PBE+D3(BJ) run on MoS2Se2V in P-6m2 finished: lattice constant a = 3.217 Å, c-axis length = 12.01 Å, crystal density = 5.692 g/cm^3, mean nearest-neighbor separation = 2.438 Å, d_min(Mo–first shell) = 2.513 Å, first-shell Mo bond distance (max.) = 2.513 Å
PBEsol run on Ce-Co-Ag compound CeCo3Ag2 in P6/mmm (remark: doubtful) finished: lattice constant a = 5.085 Å, c-axis length = 4.250 Å, crystal density = 9.294 g/cm^3, mean nearest-neighbor separation = 2.621 Å